Computed values

With TASK, we obtain for a substitutional bismuth impurity at the tellurium site (BiTe) (site 1 of 2) in rhombohedral CsLaTe₂ (cesium lanthanum telluride) [R3m, no. 160] (1 out of 14) a total magnetic moment per cell of 0.981 μB and a highest spin moment of any atom of 0.371 μB.
Calculations on a (101) slab of tetragonal ScHfAg₄ intermetallic [P4/mmm, no. 123] (13.0 Å thick film) with DFT (PBEsol) yield an E_surf of 1.9 J/m^2.
With r2SCAN meta-GGA, we obtain for a (0001) slab of rhombohedral HfPd₃ intermetallic [R-3m, no. 166] (4.6 Å thick film) a mean nearest-neighbour distance of 2.643 angstrom, a film thickness t from the outermost nuclear positions of 2.344 angstrom and a separation of the closest pair of atoms of 2.643 angstrom.
Calculations on a (110) slab of tetragonal Sc₅Ag₄In intermetallic [P4/mmm, no. 123] (9.6 Å thick film) with HSE06 hybrid DFT yield a N(E) within ~0.2 eV of EF of 0.667 states/eV per atom.
Calculations on Bi2Sb2Ga2Te9 [C2/m] with rVV10 yield a volume of 33 Å^3/atom.
With HSE06 hybrid DFT, we obtain for a (001) slab of orthorhombic HfB (hafnium boride) [Cmcm, no. 63] (11.2 Å thick film) a work function of 3.2 eV.
Calculations on a (100) slab of tetragonal HfZrSn intermetallic [P4/nmm, no. 129] (6.1 Å thick film) with DFT (PBEsol) yield a N(E) within ~0.2 eV of EF of 1.624 states/eV per atom.
Calculations on a neutral vacant phosphorus site (VP) (site 5 of 5) in rhombohedral In₇P₅Sb₂ [R3m, no. 160] (pure-element reservoirs, 42-atom supercell) with N12 (remark: doubtful: it includes the strain energy of another functional's geometry) yield a defect formation enthalpy ΔHf of 2.1 eV.
With r2SCAN meta-GGA, we obtain for a (11-20) slab of hexagonal NaSe (sodium selenide) [P6₃/mmc, no. 194] (4.7 Å thick film) an E_surf of 0.4 J/m^2.
Calculations on a (100) slab of tetragonal La₂Sc₂Bi₂P (lanthanum scandium bismuth phosphide) [I4/mmm, no. 139] (12.1 Å thick film) with PET-MAD-S 1.6 (machine-learned potential) yield an E_surf of 0.9 J/m^2.
With DFT (PBEsol), we obtain for a neutral vacant sulfur site (VS) (site 3 of 5) in trigonal Cd₂Zn₆S₅Se₃ [P3m1, no. 156] (pure-element reservoirs, 48-atom supercell) a defect formation enthalpy ΔHf of 3.8 eV.
With TM, we obtain for a neutral Se vacancy (site 5 of 5) in Hf3Sn2Se5Te5 [P1] (30-atom cell, from the pure elements) (remark: doubtful: it includes the strain energy of another functional's geometry) a defect formation enthalpy ΔHf of 3.5 eV.
With EAM (force field), we obtain for orthorhombic Fe₃CoPtNi₃ intermetallic [Fmmm, no. 69] a Hill shear modulus of 50.69 GPa, a VRH-averaged elastic modulus E of 138.1 GPa and a VRH Poisson's ratio of 0.363.
With HSE06 hybrid DFT, we obtain for a substitutional nitrogen impurity at the oxygen site (NO) (4-fold site) in monoclinic LiO₂ (lithium oxide) [P2₁/c, no. 14] (1 out of 32) a theoretical largest spacing between adjacent energy levels near the Fermi level of 1.649 eV, a theoretical E_gap (HOMO-LUMO) of 1.649 eV, a total magnetic moment per cell of 1 μB and a highest spin moment of any atom of 0.426 μB.
With DFT (PBEsol), we obtain for a neutral Au interstitial in MgAu5Bi [P4/mmm] (28-atom cell, from the pure elements) a defect formation enthalpy ΔHf of -0.3 eV.
With DFT (PBEsol), we obtain for a (100) slab of tetragonal Cd₃Zn₂S₃Te₂ [I-4m2, no. 119] (8.4 Å thick film) a conduction band minimum below the vacuum level of 4.1 eV.
Calculations on Se substituting for O (next to 1 Ge and 1 Si) in GeSiN2O [Pc] (1 in 8) with MS-B86bl (remark: doubtful: it includes the strain energy of another functional's geometry) yield an energy of substitution of 4.8 eV.
Calculations on monoclinic Ti₆In₆PN₂ [C2/m, no. 12] with PET-OMAD-S (machine-learned potential) yield a polycrystalline shear wave velocity of 2.957 km/s and a Debye temperature from elastic constants of 379.1 K.
With GW (G₀W₀@r²SCAN), we obtain for Al8NP7 [P-4m2] a theoretical largest spacing between adjacent energy levels near the Fermi level of 1.714 eV and a theoretical E_gap (HOMO-LUMO) of 1.714 eV.
Calculations on orthorhombic Ba₂Sc₂Cu₂TeSe₅ [Amm2, no. 38] with MACE-MPA-0 (machine-learned potential) yield a formation energy per atom of -1.4 eV/atom.
With PBEsol+SOC, we obtain for tetragonal MgTaRh₂ intermetallic [P4/mmm, no. 123] a C13 of 115.0 GPa, a C33 of 164.1 GPa, a C44 of 79.03 GPa, a VRH Poisson's ratio of 0.314, a polycrystalline longitudinal elastic wave velocity vl of 4.301 km/s and a polycrystalline shear wave velocity of 2.241 km/s.
With OFR2, we obtain for tetragonal Ag₄Cu intermetallic [I4/m, no. 87] (remark: doubtful: it includes the strain energy of another functional's geometry) a formation energy per atom of 0.1 eV/atom.
With HSE06 hybrid DFT, we obtain for the (110) surface of MgPt5Zn4 [P4/mmm] (8.1 Å film) a theoretical bandgap energy of 0.0 eV.
With DFT (PBEsol), we obtain for a (010) slab of monoclinic Ba₄SrAu intermetallic [P2₁/m, no. 11] (12.5 Å thick film) an E_surf of 0.4 J/m^2.